First-principles data

PBEsol predicts that MoVNbO8 in Cm has an atomic volume of 13 Å³ per atom.
PBEsol predicts that In2RbCsBr6 in Cm has an atomic volume of 42 Å³ per atom.